Computed values

transition-state theory on r2SCAN+rVV10 run on clean (110) facet of W, pyridine adsorbed, 1.13 nm² cell, gas at 10 Pa finished: lg θ_eq for molecular adsorption at 250 °C, with no reactions considered = 0.0
transition-state theory on rev-vdW-DF2//r2SCAN+rVV10 run on amorphous HfO2 with 6.7 OH/nm², (cyclopentadienyl)tris(dimethylamido)hafnium adsorbed on a full inhibitor layer of aniline (bound by aniline + OH* → C6H6N* + H2O; 4.2 per nm²), 1.19 nm² cell, gas at 10 Pa (remark: not checked against measurements; one patch of a glass that a learned potential made; with estimated vibrations) finished: lg θ_eq for molecular adsorption at 250 °C, with no reactions considered = -9.9
transition-state theory on HSE06-D3(BJ)//r2SCAN+rVV10 run on AlN(0001) with three NH2 and one NH3 per four surface Al atoms, acetic acid adsorbed, 1.00 nm² cell, gas at 10 Pa (remark: not checked against measurements; the polar slab has an unscreened field) finished: lg θ_eq for molecular adsorption at 250 °C, with no reactions considered = -7.2
transition-state theory on optB88-vdW//r2SCAN+rVV10 run on bare Ru(0001), tetrakis(ethylmethylamido)hafnium adsorbed on a full inhibitor layer of butylphosphonic acid (bound by BuPO3H2 → PC4H10O3* + ½ H2; 5.7 per nm²), less one molecule per cell,, 1.57 nm² cell, gas at 10 Pa (remark: not checked against measurements; the reference layer relaxed to a lower form; with estimated vibrations) finished: lg θ_eq for molecular adsorption at 250 °C, with no reactions considered = -8.4
transition-state theory on rev-vdW-DF2//r2SCAN+rVV10 run on amorphous Al2O3 with 7.2 OH/nm², tricarbonyl(cycloheptatriene)molybdenum adsorbed on a full inhibitor layer of aniline (bound by aniline + OH* → C6H6N* + H2O; 4.5 per nm²), 1.11 nm² cell, gas at 10 Pa (remark: not checked against measurements; one patch of a glass that a learned potential made; the slab has a lower form; with estimated vibrations) finished: lg θ_eq for molecular adsorption at 250 °C, with no reactions considered = -9.9
transition-state theory on HSE06-D3(BJ)//r2SCAN+rVV10 run on methylated amorphous SiO2 (a model of SiOCH), with 2.8 Si-CH3 and 1.4 OH per nm², imidazole adsorbed, 1.45 nm² cell, gas at 10 Pa (remark: not checked against measurements; one patch of a glass that a learned potential made; the slab may have a lower form) finished: lg θ_eq for molecular adsorption at 250 °C, with no reactions considered = -3.1
transition-state theory on r2SCAN+rVV10 run on clean (110) facet of Mo, tricarbonyl(2,3-dimethylbutadiene)ruthenium adsorbed, 1.12 nm² cell, gas at 10 Pa finished: lg θ_eq for molecular adsorption at 250 °C, with no reactions considered = 0.0
transition-state theory on HSE06-D3(BJ)//r2SCAN+rVV10 run on Cu2O(100) with 5.6 bridging OH per nm² (a model of copper's native oxide), tetraisopropoxohafnium adsorbed, 1.43 nm² cell, gas at 10 Pa (remark: not checked against measurements; crowded by its periodic images; includes a rearrangement of the surface) finished: lg θ_eq for molecular adsorption at 250 °C, with no reactions considered = -2.6
transition-state theory on rev-vdW-DF2//r2SCAN+rVV10 run on TiN(111), with a full layer of O in the places of the next N, and H on one O in three, acetic acid adsorbed, 0.93 nm² cell, gas at 10 Pa (remark: not checked against measurements) finished: lg θ_eq for molecular adsorption at 250 °C, with no reactions considered = -4.9
transition-state theory on rev-vdW-DF2//r2SCAN+rVV10 run on wurtzite CoO(0001) with 5.7 bridging OH per nm² (a model of cobalt's native oxide), carrying the product of MoCl5 → MoCl4* + Cl*, H2 adsorbed, 1.40 nm² cell, gas at 10 Pa (remark: not checked against measurements; the precursor's own reaction is doubtful; this method nearly closes the oxide's gap) finished: lg θ_eq for molecular adsorption at 250 °C, with no reactions considered = -10.6
transition-state theory on r2SCAN+rVV10 run on hydroxylated monoclinic ZrO2(-111), with 4.5 bridging OH per nm², H2 adsorbed on a full inhibitor layer of 3-hexyne (bound by hexyne + H* → C6H11*; 3.0 per nm²), 1.33 nm² cell, gas at 10 Pa (remark: this method missed its lab check on layers' densities and losses) finished: lg θ_eq for molecular adsorption at 250 °C, with no reactions considered = -9.6
transition-state theory on rev-vdW-DF2//r2SCAN+rVV10 run on clean (111) facet of Cu, HfCl4 adsorbed on a full inhibitor layer of pivalic acid (bound by tBuCOOH → C5H9O2* + ½ H2; 3.4 per nm²), 1.48 nm² cell, gas at 10 Pa (remark: not checked against measurements; with estimated vibrations) finished: lg θ_eq for molecular adsorption at 250 °C, with no reactions considered = -10.5